Simulation summary

CdSnBi₂ [No. 225] / r2SCAN+rVV10 (remark: elastically unstable) / elastic constant (C11) 45.9 GPa / elastic constant (C12) 59.6 GPa / elastic constant (C44) 12.0 GPa
Sc₄GeTe₃ [No. 65] / r2SCAN / elastic constant (C44) 32.6 GPa / elastic constant (C55) 65.5 GPa / elastic constant (C66) 32.3 GPa
Ti₅Cu [No. 65] / r2SCAN / elastic constant (C11) 157 GPa / elastic constant (C12) 101 GPa / elastic constant (C13) 89.8 GPa / elastic constant (C22) 140 GPa / elastic constant (C23) 102 GPa / elastic constant (C33) 153 GPa
Cs₂Hg₃S₄ [No. 72] / r2SCAN+rVV10 / elastic constant (C11) 41.5 GPa / elastic constant (C12) 22.6 GPa / elastic constant (C13) 18.4 GPa / elastic constant (C22) 43.3 GPa / elastic constant (C23) 20.6 GPa / elastic constant (C33) 43.5 GPa
monoclinic Ga₂Se₃ / r2SCAN / elastic constant (C11) 68.8 GPa / elastic constant (C12) 19.7 GPa / elastic constant (C13) 15.2 GPa / elastic constant (C22) 59.3 GPa / elastic constant (C23) 13.0 GPa / elastic constant (C33) 91.5 GPa
DyAu₂In [No. 225] / r2SCAN / elastic constant (C11) 122 GPa / elastic constant (C12) 95.5 GPa / elastic constant (C44) 36.1 GPa
Nb₂Te₃ [No. 12] / r2SCAN+rVV10 / elastic constant (C44) 50.0 GPa / elastic constant (C55) 28.1 GPa / elastic constant (C66) 47.2 GPa / elastic constant (C15) -14.6 GPa / elastic constant (C25) -14.8 GPa / elastic constant (C35) -26.9 GPa
NbPdPt [No. 63] / r2SCAN / elastic constant (C11) 388 GPa / elastic constant (C12) 164 GPa / elastic constant (C13) 143 GPa / elastic constant (C22) 394 GPa / elastic constant (C23) 160 GPa / elastic constant (C33) 420 GPa
BaAgNbS₄ [No. 11] / r2SCAN+rVV10 / elastic constant (C46) -2.4 GPa
AgCrTiS₄ [No. 10] / r2SCAN / elastic constant (C46) -5.9 GPa
SrPt₄Bi₁₂ [No. 204] / r2SCAN+rVV10 / elastic constant (C11) 117 GPa / elastic constant (C12) 55.2 GPa / elastic constant (C44) 12.6 GPa
La2FeN3 [Immm] / r2SCAN / elastic constant (C11) 235 GPa / elastic constant (C12) 103 GPa / elastic constant (C13) 101 GPa / elastic constant (C22) 290 GPa / elastic constant (C23) 94.0 GPa / elastic constant (C33) 288 GPa
SnS₂ [No. 227] / r2SCAN / elastic constant (C11) 72.1 GPa / elastic constant (C12) 31.0 GPa / elastic constant (C44) 38.4 GPa
Zr₅Al₁₁ [No. 99] / r2SCAN / elastic constant (C11) 204 GPa / elastic constant (C12) 66.6 GPa / elastic constant (C13) 56.4 GPa / elastic constant (C33) 211 GPa / elastic constant (C44) 91.4 GPa / elastic constant (C66) 89.5 GPa
TlBS₃ [No. 14] / r2SCAN / elastic constant (C46) -0.2 GPa
SrCaCuAu [No. 38] / r2SCAN / elastic constant (C11) 68.2 GPa / elastic constant (C12) 31.9 GPa / elastic constant (C13) 31.4 GPa / elastic constant (C22) 57.5 GPa / elastic constant (C23) 29.6 GPa / elastic constant (C33) 55.3 GPa
CoGeS [No. 14] / r2SCAN / elastic constant (C11) 283 GPa / elastic constant (C12) 61.6 GPa / elastic constant (C13) 61.4 GPa / elastic constant (C22) 326 GPa / elastic constant (C23) 54.8 GPa / elastic constant (C33) 288 GPa
Sc3ZnO [P63/m] / r2SCAN / elastic constant (C11) 188 GPa / elastic constant (C12) 59.6 GPa / elastic constant (C13) 39.0 GPa / elastic constant (C33) 198 GPa / elastic constant (C44) 37.3 GPa
Sc₄BiAsTe₂ [No. 10] / r2SCAN / elastic constant (C44) 55.8 GPa / elastic constant (C55) 51.9 GPa / elastic constant (C66) 43.6 GPa / elastic constant (C15) -13.7 GPa / elastic constant (C25) 15.0 GPa / elastic constant (C35) -0.3 GPa
Ca₂Ni₂Rh₃B₄ [No. 69] / r2SCAN / elastic constant (C11) 299 GPa / elastic constant (C12) 110 GPa / elastic constant (C13) 115 GPa / elastic constant (C22) 206 GPa / elastic constant (C23) 150 GPa / elastic constant (C33) 285 GPa
MnGa [No. 12] / r2SCAN / elastic constant (C46) -4.8 GPa
BaRh₂B₂ [No. 70] / r2SCAN / elastic constant (C11) 179 GPa / elastic constant (C12) 107 GPa / elastic constant (C13) 108 GPa / elastic constant (C22) 255 GPa / elastic constant (C23) 79.2 GPa / elastic constant (C33) 213 GPa
Y₂MgAu [No. 123] / r2SCAN / elastic constant (C11) 98.7 GPa / elastic constant (C12) 57.3 GPa / elastic constant (C13) 44.0 GPa / elastic constant (C33) 66.2 GPa / elastic constant (C44) 37.6 GPa / elastic constant (C66) 40.8 GPa
La₆Sb₃AsSe₂ [No. 12] / r2SCAN+rVV10 / elastic constant (C44) 66.6 GPa / elastic constant (C55) 29.4 GPa / elastic constant (C66) 26.9 GPa / elastic constant (C15) 18.7 GPa / elastic constant (C25) -9.9 GPa / elastic constant (C35) -7.9 GPa
SrPd₄Sb₂ [No. 136] / r2SCAN / elastic constant (C11) 127 GPa / elastic constant (C12) 85.0 GPa / elastic constant (C13) 97.1 GPa / elastic constant (C33) 162 GPa / elastic constant (C44) 47.9 GPa / elastic constant (C66) 43.0 GPa
PF₅ [No. 194] / r2SCAN+rVV10 / elastic constant (C11) 30.8 GPa / elastic constant (C12) 10.4 GPa / elastic constant (C13) 4.1 GPa / elastic constant (C33) 36.1 GPa / elastic constant (C44) 3.7 GPa
Pd₉Ga₂Bi [No. 123] / r2SCAN / elastic constant (C11) 194 GPa / elastic constant (C12) 147 GPa / elastic constant (C13) 148 GPa / elastic constant (C33) 198 GPa / elastic constant (C44) 64.6 GPa / elastic constant (C66) 61.0 GPa
PdPtCuGa [Pmmm] / r2SCAN / elastic constant (C44) 93.5 GPa / elastic constant (C55) 90.8 GPa / elastic constant (C66) 85.8 GPa
V₃NiRu₄ [No. 139] / r2SCAN / elastic constant (C11) 437 GPa / elastic constant (C12) 167 GPa / elastic constant (C13) 199 GPa / elastic constant (C33) 372 GPa / elastic constant (C44) 124 GPa / elastic constant (C66) 95.8 GPa
MgZnGa₆ [No. 123] / r2SCAN (remark: elastically unstable) / elastic constant (C11) 78.4 GPa / elastic constant (C12) 52.3 GPa / elastic constant (C13) 54.0 GPa / elastic constant (C33) 78.5 GPa / elastic constant (C44) -9.2 GPa / elastic constant (C66) 10.7 GPa
Cu₃(TeO₃)Cl₃ [No. 2] / r2SCAN / elastic constant (C45) 6.0 GPa / elastic constant (C46) 0.6 GPa / elastic constant (C56) 2.2 GPa
H-LaBO₃ [No. 11] / r2SCAN / elastic constant (C11) 201 GPa / elastic constant (C12) 98.7 GPa / elastic constant (C13) 97.9 GPa / elastic constant (C22) 249 GPa / elastic constant (C23) 49.3 GPa / elastic constant (C33) 158 GPa